Relaxed structures from a DFT study of Ti on Si's site at the Si core of the 30° Shockley partial in SiC (F-43m)

They can include metastable forms and reference structures, such as a clean host or a free molecule. Learned potentials proposed many of the starting structures, and made any amorphous part.

The defect in the perfect supercell (C288Si287Ti, charge -2), relaxed in r2SCAN:
576
Lattice="16.0065 -15.0911 0 16.0065 15.0911 0 0 0 12.3218" pbc="T T T"
C 16.007 -13.205 0
Si 17.785 -12.577 0
C 12.449 -10.689 0
C 17.783 -10.691 0
Si 14.228 -10.061 0
Si 19.561 -10.063 0
C 8.892 -8.174 0
C 14.227 -8.175 0
C 19.559 -8.177 0.001
Si 10.671 -7.546 0
Si 16.005 -7.547 0
Si 21.337 -7.549 0.001
C 10.671 -5.66 0
C 16.004 -5.66 0
C 21.322 -5.66 0.009
Si 7.115 -5.031 0
Si 12.449 -5.032 0
Si 17.782 -5.032 0.001
Si 23.1 -5.034 0.011
C 7.115 -3.145 0
C 12.45 -3.146 0
C 17.784 -3.145 0
C 23.117 -3.144 0.002
C 28.459 -3.144 0
Si 3.558 -2.516 0
Si 8.893 -2.516 0
Si 14.228 -2.517 0
Si 19.562 -2.516 0.001
Si 24.893 -2.497 0.009
C 3.558 -0.63 0
C 8.893 -0.631 0
C 14.229 -0.631 0
C 19.563 -0.629 0
C 24.893 -0.613 0.009
C 30.237 -0.628 0
Si 0.002 0 0
Si 5.336 -0.002 0.001
Si 10.672 -0.002 0
Si 16.007 -0.002 0
Si 21.341 0 0.001
Si 26.678 0.005 0.001
C 5.335 1.884 0
C 10.672 1.883 0
C 16.007 1.885 0
C 21.342 1.887 0
C 26.677 1.89 0.001
Si 7.114 2.512 0.001
Si 12.451 2.511 0
Si 17.785 2.514 0
Si 23.12 2.518 0.001
Si 28.456 2.517 0
C 7.113 4.397 0
C 12.451 4.396 0.001
C 17.786 4.401 0
C 23.12 4.403 0
Si 8.892 5.024 0.002
Si 14.229 5.028 0
Si 19.564 5.03 0
Si 24.899 5.031 0
C 8.891 6.91 0.002
C 14.23 6.915 0
C 19.564 6.916 0
Si 10.677 7.526 0.012
Si 16.008 7.544 0
Si 21.343 7.546 0
C 16.011 9.431 0.001
C 21.343 9.432 0
Si 12.468 10.058 0.011
Si 17.788 10.06 0
C 17.787 11.946 0
Si 14.232 12.576 0.001
C 10.723 9.389 0.093
Si 15.117 -12.577 1.54
C 15.116 -10.691 1.54
C 20.452 -10.691 1.54
Si 11.56 -10.06 1.541
Si 16.894 -10.062 1.541
C 11.559 -8.174 1.54
C 16.893 -8.176 1.541
C 22.23 -8.176 1.54
Si 8.003 -7.545 1.54
Si 13.338 -7.546 1.54
Si 18.671 -7.547 1.541
C 8.004 -5.659 1.54
C 13.337 -5.66 1.54
C 18.666 -5.661 1.544
C 24.006 -5.661 1.544
Si 9.782 -5.031 1.54
Si 15.115 -5.032 1.541
Si 20.442 -5.031 1.546
C 4.448 -3.145 1.54
C 9.782 -3.145 1.54
C 15.117 -3.146 1.54
C 20.449 -3.144 1.542
C 25.787 -3.144 1.542
Si 6.226 -2.516 1.541
Si 11.56 -2.517 1.54
Si 16.895 -2.517 1.54
Si 22.228 -2.514 1.542
Si 27.567 -2.516 1.541
C 0.891 -0.629 1.541
C 6.225 -0.63 1.541
C 11.561 -0.631 1.54
C 16.895 -0.63 1.54
C 22.229 -0.627 1.542
C 27.567 -0.629 1.54
Si 2.669 -0.001 1.541
Si 8.004 -0.002 1.541
Si 13.339 -0.003 1.54
Si 18.674 -0.001 1.54
Si 24.006 0.008 1.545
Si 29.346 -0.001 1.54
C 2.668 1.885 1.54
C 8.004 1.884 1.541
C 13.34 1.883 1.54
C 18.674 1.886 1.54
C 24.007 1.892 1.543
C 29.345 1.886 1.54
Si 4.446 2.514 1.54
Si 9.783 2.511 1.541
Si 15.118 2.513 1.54
Si 20.452 2.515 1.54
Si 25.787 2.517 1.541
C 9.783 4.396 1.542
C 15.119 4.399 1.54
C 20.453 4.401 1.54
C 25.788 4.403 1.541
Si 6.224 5.029 1.54
Si 11.565 5.019 1.545
Si 16.897 5.029 1.54
Si 22.231 5.031 1.54
C 11.569 6.898 1.549
C 16.898 6.915 1.54
C 22.232 6.917 1.54
Si 8.002 7.543 1.541
Si 13.343 7.541 1.543
Si 18.676 7.545 1.54
C 13.356 9.429 1.549
C 18.677 9.431 1.54
Si 15.128 10.059 1.545
Si 20.455 10.06 1.54
C 15.121 11.946 1.541
Si 16.898 12.576 1.541
Si 25.788 -5.034 1.559
C 16.006 -13.206 3.081
Si 17.785 -12.577 3.081
C 12.449 -10.69 3.081
C 17.784 -10.691 3.081
Si 14.227 -10.062 3.081
Si 19.563 -10.062 3.081
C 8.892 -8.174 3.081
C 14.226 -8.176 3.081
C 19.562 -8.175 3.081
Si 10.67 -7.546 3.081
Si 16.005 -7.547 3.081
Si 21.341 -7.546 3.081
C 10.671 -5.66 3.081
C 16.003 -5.661 3.082
C 21.338 -5.66 3.082
Si 7.115 -5.031 3.08
Si 12.449 -5.032 3.081
Si 17.78 -5.032 3.082
Si 23.117 -5.031 3.083
C 7.115 -3.145 3.081
C 12.449 -3.146 3.081
C 17.783 -3.145 3.081
C 23.119 -3.144 3.081
C 28.457 -3.146 3.08
Si 3.559 -2.515 3.081
Si 8.893 -2.516 3.081
Si 14.228 -2.517 3.08
Si 19.561 -2.515 3.082
Si 24.897 -2.514 3.082
C 3.558 -0.629 3.081
C 8.893 -0.63 3.081
C 14.229 -0.632 3.08
C 19.562 -0.629 3.081
C 24.897 -0.627 3.081
C 30.235 -0.63 3.081
Si 0.001 -0.001 3.081
Si 5.336 -0.001 3.081
Si 10.672 -0.003 3.081
Si 16.006 -0.002 3.08
Si 21.34 0.001 3.081
Si 26.677 0 3.081
C 5.336 1.886 3.081
C 10.672 1.883 3.081
C 16.007 1.884 3.08
C 21.341 1.887 3.081
C 26.677 1.886 3.081
Si 7.115 2.514 3.081
Si 12.452 2.509 3.082
Si 17.785 2.514 3.08
Si 23.119 2.519 3.082
Si 28.455 2.515 3.081
C 7.115 4.4 3.081
C 12.453 4.393 3.084
C 17.786 4.4 3.08
C 23.119 4.404 3.081
Si 8.894 5.028 3.081
Si 14.23 5.026 3.082
Si 19.564 5.03 3.08
Si 24.898 5.031 3.081
C 8.894 6.915 3.081
C 14.233 6.913 3.082
C 19.565 6.916 3.08
Si 10.674 7.542 3.082
Si 16.01 7.544 3.081
Si 21.343 7.546 3.08
C 10.673 9.43 3.094
C 16.015 9.43 3.083
C 21.344 9.432 3.08
Si 12.453 10.059 3.083
Si 17.79 10.06 3.082
C 17.788 11.947 3.081
Si 14.229 12.575 3.08
Si 15.117 -12.577 4.621
C 15.117 -10.691 4.621
C 20.453 -10.69 4.621
Si 11.559 -10.061 4.621
Si 16.895 -10.062 4.621
C 11.559 -8.175 4.621
C 16.894 -8.175 4.621
C 22.231 -8.175 4.621
Si 8.003 -7.545 4.621
Si 13.337 -7.547 4.621
Si 18.672 -7.546 4.621
C 8.004 -5.659 4.621
C 13.337 -5.66 4.621
C 18.671 -5.66 4.621
C 24.008 -5.66 4.621
Si 9.782 -5.031 4.621
Si 15.114 -5.032 4.621
Si 20.449 -5.031 4.621
Si 25.788 -5.031 4.621
C 4.448 -3.144 4.621
C 9.782 -3.145 4.621
C 15.116 -3.146 4.621
C 20.451 -3.144 4.621
C 25.787 -3.143 4.62
Si 6.226 -2.516 4.621
Si 11.56 -2.517 4.621
Si 16.894 -2.516 4.621
Si 22.229 -2.515 4.621
Si 27.567 -2.517 4.621
C 0.89 -0.63 4.621
C 6.226 -0.629 4.621
C 11.561 -0.631 4.621
C 16.895 -0.63 4.621
C 22.229 -0.628 4.621
C 27.566 -0.63 4.621
Si 2.668 -0.001 4.621
Si 8.004 -0.001 4.621
Si 13.34 -0.004 4.621
Si 18.673 0 4.621
Si 24.008 0.002 4.621
Si 29.345 -0.001 4.621
C 2.668 1.886 4.621
C 8.004 1.885 4.621
C 13.341 1.881 4.621
C 18.674 1.886 4.621
C 24.008 1.888 4.621
C 29.345 1.886 4.621
Si 4.447 2.514 4.621
Si 9.783 2.513 4.621
Si 15.119 2.512 4.621
Si 20.452 2.516 4.621
Si 25.787 2.515 4.621
C 9.783 4.399 4.621
C 15.12 4.398 4.621
C 20.453 4.402 4.621
C 25.787 4.402 4.621
Si 6.225 5.029 4.621
Si 11.563 5.025 4.621
Si 16.898 5.029 4.621
Si 22.23 5.032 4.621
C 11.564 6.912 4.621
C 16.899 6.915 4.621
C 22.231 6.918 4.621
Si 8.004 7.545 4.621
Si 13.342 7.542 4.621
Si 18.677 7.545 4.621
C 13.344 9.429 4.621
C 18.68 9.431 4.621
Si 15.122 10.059 4.621
Si 20.456 10.061 4.621
C 15.119 11.946 4.621
Si 16.898 12.575 4.621
C 10.672 9.429 6.148
C 16.007 -13.206 6.161
Si 17.785 -12.577 6.161
C 12.449 -10.69 6.161
C 17.784 -10.69 6.161
Si 14.227 -10.062 6.161
Si 19.563 -10.062 6.161
C 8.892 -8.174 6.161
C 14.226 -8.175 6.161
C 19.562 -8.175 6.161
Si 10.67 -7.546 6.161
Si 16.004 -7.547 6.161
Si 21.341 -7.546 6.161
C 10.67 -5.66 6.161
C 16.003 -5.661 6.16
C 21.338 -5.66 6.16
Si 7.115 -5.031 6.161
Si 12.448 -5.032 6.161
Si 17.78 -5.031 6.16
Si 23.117 -5.031 6.16
C 7.115 -3.145 6.161
C 12.449 -3.146 6.161
C 17.783 -3.145 6.161
C 23.119 -3.144 6.16
C 28.457 -3.146 6.16
Si 3.559 -2.515 6.161
Si 8.893 -2.516 6.161
Si 14.228 -2.517 6.161
Si 19.561 -2.515 6.16
Si 24.897 -2.513 6.159
C 3.558 -0.629 6.161
C 8.893 -0.63 6.161
C 14.229 -0.632 6.161
C 19.562 -0.629 6.161
C 24.897 -0.626 6.16
C 30.235 -0.63 6.161
Si 0 -0.001 6.161
Si 5.337 -0.001 6.161
Si 10.672 -0.003 6.161
Si 16.006 -0.002 6.161
Si 21.34 0.001 6.16
Si 26.677 0 6.161
C 5.336 1.886 6.161
C 10.672 1.883 6.161
C 16.007 1.884 6.161
C 21.341 1.887 6.161
C 26.677 1.887 6.161
Si 7.115 2.514 6.161
Si 12.452 2.509 6.16
Si 17.785 2.514 6.161
Si 23.119 2.519 6.16
Si 28.455 2.515 6.161
C 7.114 4.4 6.161
C 12.454 4.393 6.159
C 17.786 4.4 6.161
C 23.119 4.404 6.16
Si 8.894 5.028 6.161
Si 14.23 5.027 6.16
Si 19.564 5.03 6.161
Si 24.898 5.031 6.161
C 8.894 6.915 6.161
C 14.232 6.913 6.16
C 19.565 6.916 6.161
Si 10.674 7.542 6.159
Si 16.01 7.544 6.16
Si 21.343 7.546 6.161
C 16.015 9.43 6.158
C 21.344 9.432 6.161
Si 12.453 10.058 6.159
Si 17.791 10.06 6.16
C 17.788 11.947 6.16
Si 14.229 12.575 6.161
Si 15.117 -12.577 7.701
C 15.116 -10.69 7.701
C 20.452 -10.691 7.701
Si 11.56 -10.06 7.701
Si 16.895 -10.062 7.701
C 11.559 -8.174 7.701
C 16.893 -8.176 7.701
C 22.23 -8.176 7.702
Si 8.003 -7.545 7.701
Si 13.338 -7.546 7.701
Si 18.671 -7.547 7.701
C 8.004 -5.659 7.701
C 13.337 -5.66 7.701
C 18.667 -5.661 7.699
C 24.008 -5.66 7.7
Si 9.782 -5.031 7.701
Si 15.115 -5.032 7.701
Si 20.442 -5.031 7.697
Si 25.79 -5.031 7.682
C 4.448 -3.145 7.701
C 9.782 -3.145 7.701
C 15.117 -3.146 7.702
C 20.449 -3.144 7.7
C 25.788 -3.142 7.698
Si 6.226 -2.516 7.701
Si 11.56 -2.517 7.702
Si 16.895 -2.517 7.701
Si 22.228 -2.514 7.699
Si 27.568 -2.515 7.7
C 0.891 -0.629 7.701
C 6.225 -0.63 7.701
C 11.561 -0.631 7.701
C 16.895 -0.63 7.702
C 22.229 -0.627 7.7
C 27.566 -0.628 7.702
Si 2.669 0 7.701
Si 8.004 -0.002 7.701
Si 13.339 -0.003 7.702
Si 18.674 -0.001 7.702
Si 24.005 0.009 7.696
Si 29.346 0 7.702
C 2.668 1.886 7.701
C 8.004 1.884 7.701
C 13.34 1.883 7.701
C 18.674 1.886 7.702
C 24.007 1.893 7.698
C 29.345 1.886 7.701
Si 4.447 2.514 7.701
Si 9.783 2.512 7.701
Si 15.118 2.513 7.702
Si 20.452 2.515 7.701
Si 25.787 2.517 7.7
C 9.783 4.397 7.7
C 15.119 4.399 7.702
C 20.453 4.402 7.701
C 25.788 4.403 7.701
Si 6.225 5.029 7.702
Si 11.565 5.019 7.697
Si 16.897 5.029 7.702
Si 22.231 5.031 7.701
C 11.568 6.899 7.692
C 16.898 6.915 7.701
C 22.232 6.917 7.701
Si 8.003 7.544 7.701
Si 13.344 7.542 7.698
Si 18.676 7.545 7.702
C 13.358 9.429 7.692
C 18.677 9.431 7.701
Si 15.129 10.06 7.697
Si 20.455 10.06 7.701
C 15.122 11.947 7.7
Si 16.899 12.576 7.701
C 10.728 9.395 9.148
C 16.007 -13.205 9.241
Si 17.785 -12.577 9.241
C 12.449 -10.689 9.241
C 17.784 -10.691 9.241
Si 14.227 -10.061 9.241
Si 19.562 -10.063 9.242
C 8.892 -8.174 9.242
C 14.227 -8.175 9.241
C 19.559 -8.177 9.241
Si 10.671 -7.546 9.242
Si 16.005 -7.547 9.242
Si 21.337 -7.549 9.241
C 10.671 -5.66 9.242
C 16.004 -5.66 9.242
C 21.324 -5.661 9.233
Si 7.115 -5.031 9.242
Si 12.449 -5.031 9.242
Si 17.782 -5.032 9.241
Si 23.1 -5.033 9.233
C 7.115 -3.145 9.242
C 12.449 -3.145 9.242
C 17.784 -3.145 9.242
C 23.118 -3.143 9.24
C 28.461 -3.142 9.239
Si 3.559 -2.516 9.242
Si 8.893 -2.516 9.242
Si 14.228 -2.517 9.242
Si 19.562 -2.516 9.241
Si 24.893 -2.496 9.23
C 3.558 -0.63 9.241
C 8.893 -0.63 9.242
C 14.229 -0.631 9.242
C 19.563 -0.629 9.242
C 24.892 -0.612 9.232
C 30.237 -0.628 9.241
Si 0.002 0 9.241
Si 5.336 -0.002 9.241
Si 10.672 -0.002 9.242
Si 16.007 -0.002 9.242
Si 21.341 0 9.241
Si 26.677 0.005 9.241
C 5.335 1.884 9.242
C 10.672 1.883 9.242
C 16.007 1.885 9.242
C 21.342 1.887 9.242
C 26.677 1.89 9.241
Si 7.114 2.512 9.241
Si 12.451 2.511 9.242
Si 17.785 2.514 9.242
Si 23.12 2.518 9.241
Si 28.456 2.517 9.241
C 7.113 4.397 9.241
C 12.451 4.396 9.241
C 17.786 4.401 9.242
C 23.12 4.403 9.241
Si 8.893 5.025 9.241
Si 14.229 5.028 9.241
Si 19.564 5.03 9.242
Si 24.899 5.031 9.241
C 8.892 6.912 9.241
C 14.23 6.915 9.241
C 19.564 6.916 9.242
Si 10.679 7.527 9.23
Si 16.008 7.545 9.242
Si 21.343 7.546 9.242
C 16.011 9.431 9.241
C 21.343 9.432 9.242
Si 12.47 10.06 9.229
Si 17.788 10.06 9.242
C 17.787 11.947 9.241
Si 14.232 12.577 9.24
Si 15.119 -12.574 10.781
C 15.117 -10.688 10.782
C 20.448 -10.697 10.782
Si 11.56 -10.06 10.782
Si 16.895 -10.061 10.782
C 11.56 -8.174 10.782
C 16.894 -8.175 10.782
C 22.218 -8.192 10.781
Si 8.003 -7.545 10.782
Si 13.338 -7.546 10.782
Si 18.671 -7.547 10.782
C 8.004 -5.659 10.782
C 13.338 -5.66 10.782
C 18.669 -5.661 10.782
C 23.9 -5.701 10.785
Si 9.782 -5.031 10.782
Si 15.116 -5.032 10.782
Si 20.446 -5.032 10.783
Ti 25.788 -5.03 10.781
C 4.448 -3.145 10.782
C 9.782 -3.145 10.782
C 15.117 -3.146 10.782
C 20.451 -3.145 10.782
C 25.79 -3.028 10.779
Si 6.226 -2.516 10.782
Si 11.56 -2.517 10.782
Si 16.895 -2.517 10.782
Si 22.23 -2.515 10.782
Si 27.579 -2.496 10.78
C 0.89 -0.63 10.782
C 6.225 -0.63 10.782
C 11.561 -0.631 10.782
C 16.896 -0.63 10.782
C 22.231 -0.628 10.782
C 27.578 -0.612 10.782
Si 2.668 -0.002 10.782
Si 8.004 -0.002 10.782
Si 13.339 -0.003 10.782
Si 18.674 -0.001 10.782
Si 24.008 0.005 10.781
Si 29.352 0.008 10.782
C 2.667 1.884 10.782
C 8.004 1.884 10.782
C 13.34 1.883 10.782
C 18.674 1.886 10.782
C 24.009 1.89 10.782
C 29.349 1.892 10.781
Si 4.444 2.511 10.782
Si 9.782 2.512 10.782
Si 15.118 2.513 10.782
Si 20.453 2.515 10.782
Si 25.788 2.517 10.782
C 9.782 4.398 10.782
C 15.118 4.4 10.782
C 20.453 4.401 10.782
C 25.788 4.403 10.782
Si 6.219 5.019 10.781
Si 11.562 5.024 10.782
Si 16.897 5.029 10.782
Si 22.231 5.031 10.782
C 11.562 6.911 10.782
C 16.897 6.916 10.782
C 22.231 6.917 10.782
Si 7.989 7.526 10.784
Si 13.341 7.543 10.782
Si 18.675 7.545 10.782
C 13.344 9.431 10.781
C 18.677 9.431 10.782
Si 15.122 10.06 10.782
Si 20.455 10.06 10.782
C 15.12 11.947 10.781
Si 16.898 12.575 10.782
